Calculations on GdY2PtAu2In3 in Amm2, No. 38 with r²SCAN yield a per-atom electron population of the occupied Pt(5d) states of 9.0, an EF-referenced center of mass of the occupied Pt 5d partial DOS of -3.43 eV, a per-atom electron population of the occupied Au(5d) states of 9.5, an EF-referenced center of mass of the occupied Au 5d partial DOS of -5.16 eV, a per-atom electron population of the occupied In(5s) states of 1.2 and an EF-referenced center of mass of the occupied In 5s partial DOS of -5.93 eV. With r²SCAN+rVV10, we obtain for CmAs in Fm-3m, No. 225 a Cm 6d electron count per atom (filled states) of 2.1, a Cm 5f electron count per atom (filled states) of 7.1, a centre of gravity of the filled curium 5f states with respect to the Fermi energy of -3.46 eV, a per-atom electron population of the occupied As(4s) states of 1.5, an EF-referenced center of mass of the occupied As 4s partial DOS of -10.40 eV and a per-atom electron population of the occupied As(4p) states of 3.7. With r²SCAN, we obtain for Sr2Ir3Zn9 in C2/c a per-atom electron population of the occupied Ir(5d) states of 8.7, an EF-referenced center of mass of the occupied Ir 5d partial DOS of -2.43 eV, a per-atom electron population of the occupied Zn(3d) states of 10 and an EF-referenced center of mass of the occupied Zn 3d partial DOS of -7.42 eV. Calculations on C6H14CuN2O5 in C2/c, No. 15 with r²SCAN+rVV10 yield a per-atom electron population of the occupied N(2p) states of 4.1, a N 2p-band center vs. VBM (occupied states) of -5.95 eV, a per-atom electron population of the occupied H(1s) states of 0.6, a H 1s-band center vs. VBM (occupied states) of -6.19 eV, a per-atom electron population of the occupied Cu(3d) states of 9.3 and a Cu 3d-band center vs. VBM (occupied states) of -1.97 eV. With r²SCAN+rVV10, we obtain for K2PtSe2 in Immm a per-atom electron population of the occupied K(3p) states of 6.0, a K 3p-band center vs. VBM (occupied states) of -14.10 eV, a per-atom electron population of the occupied Pt(5d) states of 8.8, a Pt 5d-band center vs. VBM (occupied states) of -2.53 eV, a per-atom electron population of the occupied Se(4p) states of 4.8 and a Se 4p-band center vs. VBM (occupied states) of -2.66 eV. Calculations on ScPdIn5 in P4/mmm, No. 123 with r²SCAN yield a per-atom electron population of the occupied In(5p) states of 2.0 and an EF-referenced center of mass of the occupied In 5p partial DOS of -3.64 eV. Calculations on H2BOF3 in P21/c with r²SCAN+rVV10 yield a per-atom electron population of the occupied H(1s) states of 0.4, a H 1s-band center vs. VBM (occupied states) of -6.31 eV, a per-atom electron population of the occupied B(2p) states of 0.8, a B 2p-band center vs. VBM (occupied states) of -4.39 eV, a per-atom electron population of the occupied O(2p) states of 4.9 and an O 2p-band center vs. VBM (occupied states) of -3.65 eV. With r²SCAN+U, we obtain for Rb2CuV2O4(PO4)2 in P21/c, No. 14 a per-atom electron population of the occupied Rb(4p) states of 6.0, a Rb 4p-band center vs. VBM (occupied states) of -8.24 eV, a per-atom electron population of the occupied Cu(3d) states of 9.2, a Cu 3d-band center vs. VBM (occupied states) of -3.27 eV, a per-atom electron population of the occupied V(3d) states of 2.9 and a V 3d-band center vs. VBM (occupied states) of -2.82 eV. With r²SCAN, we obtain for HfIrCuIn in F-43m a per-atom electron population of the occupied In(5s) states of 1.1, an EF-referenced center of mass of the occupied In 5s partial DOS of -6.91 eV, a per-atom electron population of the occupied In(5p) states of 2.5 and an EF-referenced center of mass of the occupied In 5p partial DOS of -3.61 eV. With r²SCAN, we obtain for Ba2Y3Si2O8F5 in Pba2 a per-atom electron population of the occupied Ba(5p) states of 5.9, a Ba 5p-band center vs. VBM (occupied states) of -10.11 eV, a per-atom electron population of the occupied Y(4d) states of 1.1, an Y 4d-band center vs. VBM (occupied states) of -3.25 eV, a per-atom electron population of the occupied Si(3p) states of 0.9 and a Si 3p-band center vs. VBM (occupied states) of -3.52 eV. With r²SCAN+rVV10, we obtain for Ca4AsS2Br in I4/mmm, No. 139 a per-atom electron population of the occupied Br(4p) states of 5.7 and a Br 4p-band center vs. VBM (occupied states) of -5.14 eV. Calculations on BaPt2BiSb in P21/m, No. 11 with r²SCAN+rVV10 yield a per-atom electron population of the occupied Ba(5p) states of 6.0, an EF-referenced center of mass of the occupied Ba 5p partial DOS of -13.52 eV, a per-atom electron population of the occupied Pt(5d) states of 9.2, an EF-referenced center of mass of the occupied Pt 5d partial DOS of -3.25 eV, a per-atom electron population of the occupied Bi(6s) states of 1.8 and an EF-referenced center of mass of the occupied Bi 6s partial DOS of -11.18 eV. Calculations on In6SnBi4 in P-6m2, No. 187 with r²SCAN+rVV10 yield a per-atom electron population of the occupied In(5s) states of 1.4, an EF-referenced center of mass of the occupied In 5s partial DOS of -4.56 eV, a per-atom electron population of the occupied In(5p) states of 1.7, a per-atom electron population of the occupied Sn(5s) states of 1.6, an EF-referenced center of mass of the occupied Sn 5s partial DOS of -6.70 eV and a per-atom electron population of the occupied Sn(5p) states of 2.2. With r²SCAN+rVV10, we obtain for Ni3PtTe8 in C2/m, No. 12 a per-atom electron population of the occupied Ni(3d) states of 8.8, an EF-referenced center of mass of the occupied Ni 3d partial DOS of -2.54 eV, a per-atom electron population of the occupied Pt(5d) states of 8.8, an EF-referenced center of mass of the occupied Pt 5d partial DOS of -4.31 eV, a per-atom electron population of the occupied Te(5s) states of 1.9 and an EF-referenced center of mass of the occupied Te 5s partial DOS of -11.84 eV. With r²SCAN+U, we obtain for TlAg2CeBr6 in R3, No. 146 a per-atom electron population of the occupied Ce(4f) states of 1.2, a Ce 4f-band center vs. VBM (occupied states) of -0.16 eV, a per-atom electron population of the occupied Br(4p) states of 5.4 and a Br 4p-band center vs. VBM (occupied states) of -2.38 eV. With r²SCAN+rVV10, we obtain for La3ONTe2 in Pnma, No. 62 a per-atom electron population of the occupied La(5d) states of 1.6, a La 5d-band center vs. VBM (occupied states) of -2.39 eV, a per-atom electron population of the occupied La(4f) states of 0.2, a La 4f-band center vs. VBM (occupied states) of -1.39 eV, a per-atom electron population of the occupied O(2p) states of 4.7 and an O 2p-band center vs. VBM (occupied states) of -3.06 eV. With r²SCAN, we obtain for Li2PaNpO6 in R-3, No. 148 a per-atom electron population of the occupied Np(5f) states of 3.6, a Np 5f-band center vs. VBM (occupied states) of -1.88 eV, a per-atom electron population of the occupied O(2p) states of 4.7 and an O 2p-band center vs. VBM (occupied states) of -3.61 eV. Calculations on Y6CuSe5 in C2/m, No. 12 with r²SCAN yield a per-atom electron population of the occupied Y(4d) states of 2.2, a per-atom electron population of the occupied Cu(3d) states of 9.6, an EF-referenced center of mass of the occupied Cu 3d partial DOS of -3.44 eV, a per-atom electron population of the occupied Se(4p) states of 4.6 and an EF-referenced center of mass of the occupied Se 4p partial DOS of -4.85 eV. With r²SCAN, we obtain for Hf2Ni2Ir2ZnAl in P-4m2, No. 115 a per-atom electron population of the occupied Hf(5d) states of 3.2, an EF-referenced center of mass of the occupied Hf 5d partial DOS of -3.40 eV, a per-atom electron population of the occupied Ni(3d) states of 8.9, an EF-referenced center of mass of the occupied Ni 3d partial DOS of -2.12 eV, a per-atom electron population of the occupied Ir(5d) states of 8.1 and an EF-referenced center of mass of the occupied Ir 5d partial DOS of -3.40 eV. Calculations on La2AsN in P2/c with r²SCAN+rVV10 yield a per-atom electron population of the occupied As(4p) states of 3.8, an As 4p-band center vs. VBM (occupied states) of -1.53 eV, a per-atom electron population of the occupied N(2p) states of 3.9 and a N 2p-band center vs. VBM (occupied states) of -2.16 eV. Calculations on Sn4AsTe7 in P-3m1, No. 164 with r²SCAN+rVV10 yield a per-atom electron population of the occupied As(4p) states of 3.0, an EF-referenced center of mass of the occupied As 4p partial DOS of -3.88 eV, a per-atom electron population of the occupied Te(5s) states of 1.8, an EF-referenced center of mass of the occupied Te 5s partial DOS of -11.17 eV, a per-atom electron population of the occupied Te(5p) states of 4.2 and an EF-referenced center of mass of the occupied Te 5p partial DOS of -2.72 eV. Calculations on MgGaAlO4 in P4122, No. 91 with r²SCAN yield a per-atom electron population of the occupied O(2p) states of 5.2 and an O 2p-band center vs. VBM (occupied states) of -2.03 eV. Calculations on Ag3Ga5 in Imm2, No. 44 with r²SCAN yield a per-atom electron population of the occupied Ag(4d) states of 9.8, an EF-referenced center of mass of the occupied Ag 4d partial DOS of -5.30 eV, a per-atom electron population of the occupied Ga(4s) states of 1.3, an EF-referenced center of mass of the occupied Ga 4s partial DOS of -5.86 eV, a per-atom electron population of the occupied Ga(4p) states of 2.1 and an EF-referenced center of mass of the occupied Ga 4p partial DOS of -4.03 eV. With r²SCAN, we obtain for MoCrRh4 in Amm2, No. 38 a per-atom electron population of the occupied Mo(4d) states of 5.1, an EF-referenced center of mass of the occupied Mo 4d partial DOS of -2.95 eV, a per-atom electron population of the occupied Cr(3d) states of 4.9, an EF-referenced center of mass of the occupied Cr 3d partial DOS of -2.18 eV, a per-atom electron population of the occupied Rh(4d) states of 8.2 and an EF-referenced center of mass of the occupied Rh 4d partial DOS of -3.06 eV.